Calculated properties

At the harmonic transition-state theory on rev-vdW-DF2 level, the reaction CH3CH(CH3)OH* → CH3C(CH3)OH* + H* on Mo(110) precovered with 10.7 F per nm² (1.12 nm² cell) (remark: this method missed its lab check on clean surfaces' barriers; the layer has a lower arrangement that the search missed; the barrier may be too high, as the path starts above the reactants' lowest state; the barrier may be too low, as DFT didn't follow the whole path; any barrier to entering the layer is left out; may be too fast, as any rise to the separated fragments isn't counted) shows a log10 of the unblocked reaction probability per gas-surface encounter at 300 °C (no blocking by the layer) of -4.6.